First-principles data

DFT (PBEsol) run on BaLa2O4 [Fd-3m] finished: ΔH_f = -3.26 eV/atom
r2SCAN meta-GGA run on K4Ca4AsP3 [#2] (remark: doubtful) finished: reciprocal of the direction-averaged inverse hole effective mass = 1.479 m0
rVV10 run on Pb2H6Zn [P21/c] finished: calculated direct band gap = 1.674 eV
r2SCAN meta-GGA run on Mg4CdSnS6 [#10] finished: calculated VBM–CBM gap = 0.85 eV
PET-OMat-S (machine-learned potential) run on MgRh4ZnGa2 [#123], ordered, space group P4/mmm, 33% unlike pairs finished: average volume per atom = 14.1 A^3/atom
LDA (VWN) run on MnFe2 [#69], biaxially strained by +1.6% in the (001) plane finished: density of states N(E) averaged over approximately E_F ± 0.2 eV = 1.317 states/eV per atom, Fermi velocity averaged over the Fermi surface = 2.839 10⁵ m/s, spin polarization near E_F = 44.00 %, largest local magnetic moment (spin contribution) = 2.053 Bohr magnetons
DFT (PBEsol) run on W4Ir2PtAg [#25], biaxially strained by +1% in the (001) plane finished: density of states N(E) averaged over approximately E_F ± 0.2 eV = 0.537 states/eV per atom, E_strain = 5.765 meV/atom, average in-plane stress (σ_xx + σ_yy)/2 (tensile > 0) = 6.229 GPa
r²SCAN+rVV10 run on BiAsTe3 [R3m] (remark: doubtful: it includes the strain energy of another functional's geometry) finished: ΔH_f = -0.10 eV/atom
HSE06 hybrid DFT run on BaMoBiO6 [P312] (remark: doubtful: it includes the strain energy of another functional's geometry) finished: ΔH_f = -1.85 eV/atom
HSE06 hybrid DFT run on MgScNO [#57] finished: average volume per atom = 12.3 A^3/atom
DFT (PBEsol) run on Fe3In2B2 [#65] finished: theoretical density = 8.475 g/cm^3, average nearest-neighbor distance = 2.230 Å, a = 2.919 Å, cell parameter along the b axis = 19.68 Å, lattice constant c = 2.857 Å, average nearest-neighbor distance at the 14-coordinate In site = 2.880 Å
DFT (PBEsol) run on Hf5Se4 [#87] finished: average volume per atom = 20.5 A^3/atom
r2SCAN meta-GGA run on Mg3Cd3S4Se2 [#156] (remark: without LO-TO splitting) finished: maximum zone-center phonon frequency (no LO-TO splitting) = 375 1/cm
DFT (PBEsol) run on hexagonal close-packed rubidium finished: speed of sound (longitudinal, polycrystalline) = 1.536 km/s, aggregate shear-wave velocity V_S = 0.654 km/s, Debye characteristic temperature from elastic data = 49.74 K; vs experiment: Rb (bcc, Im-3m): longitudinal speed of sound 1430 m/s (293 K), transverse speed of sound 770 m/s, Debye temperature 56 K
DFT (PBEsol) run on cadmium silicon phosphide [#115] finished: m_e* = 0.23 m0
PET-OMat-S (machine-learned potential) run on HfZnPd6 [#123] finished: C44 = 80.90 GPa, ν_VRH = 0.344, speed of sound (longitudinal, polycrystalline) = 4.406 km/s, aggregate shear-wave velocity V_S = 2.150 km/s, Debye characteristic temperature from elastic data = 287.8 K
r2SCAN meta-GGA run on MoNi4 [#166] finished: net magnetic moment μ = 0.52 Bohr magnetons per atom
HSE06 hybrid DFT run on Cu4Sn [#166] finished: density of states N(E) averaged over approximately E_F ± 0.2 eV = 0.231 states/eV per atom
PET-OMat-S (machine-learned potential) run on AuCu3 [#139], +4.5% uniaxial deformation along [001] finished: E_strain = 6.086 meV/atom, uniaxial stress (tension positive) = 3.502 GPa
HSE06 hybrid DFT run on Fe2MnPdNi4 [#123] finished: net magnetic moment μ = 1.64 Bohr magnetons per atom
optB88-vdW run on AsFCl2 [#8], 2 GPa finished: m_e* = 0.76 m0
r2SCAN meta-GGA run on Cs2CuSnTeSe3 [#8] finished: net magnetic moment μ = 0.12 Bohr magnetons per atom
PET-OMat-S (machine-learned potential) run on β-uranium disilicide, biaxially strained by +1% in the (10-10) plane finished: E_strain = 1.883 meV/atom, average in-plane stress (σ_xx + σ_yy)/2 (tensile > 0) = 1.674 GPa
DFT (PBEsol) run on Cs2K2CdAsP [#166], ordered, space group R-3m, 100% unlike pairs finished: reciprocal of the direction-averaged inverse hole effective mass = 1.259 m0, energy relative to the R3m ordering = -0.067 meV/atom